First-principles data

HSE06 (relaxed in HSE06) predicts that interstitial H in amorphous In-Ga-Zn oxide (In:Ga:Zn = 3:1:2) (remark: a learned potential made the glass; not checked against measurements; only 8 of 28 sites gave a value; in r2SCAN it would probably ionise first at some sites; a larger cell would probably lower r2SCAN's barrier at most sites) has a standard deviation over sites of the lowest single-hop barrier (charge -1, from H on metal to a hydroxyl) of 0.46 eV.

HSE06 hybrid DFT gives an O vacancy that has trapped two H in amorphous In–Zn oxide of composition In:Zn = 1:3 (remark: a learned potential made the glass; not checked against measurements; in r2SCAN it would probably ionise first at some sites; a larger cell would probably lower r2SCAN's barrier at most sites) a standard deviation over sites of the lowest single-hop barrier (charge 0, from two H on metals to H2) of 0.41 eV.

DD-PBE0 gives an O vacancy that has trapped two H in amorphous In–Zn oxide of composition In:Zn = 5:1 (remark: a learned potential made the glass; not checked against measurements) a standard deviation over sites of the lowest single-hop barrier (charge 0, H moves among the metals) of 0.22 eV.

HISS gives oxygen vacancy in amorphous In–Ga–Zn–O (In:Ga:Zn = 2:1:2) (remark: a learned potential made the glass; not checked against measurements) a standard deviation over sites of the lowest single-hop barrier (charge +2, the vacancy moves) of 0.34 eV.